First-principles data

According to r²SCAN, BaAgSeF (P4/nmm) (+1% [100] uniaxial strain) has a lowest optical phonon at the zone centre (negative if imaginary) of 47.80 cm⁻¹.
At the HSE06+D3(BJ) level, InGaS3 (Cmc21) shows a lowest optical phonon at the zone centre (negative if imaginary) of 44.69 cm⁻¹.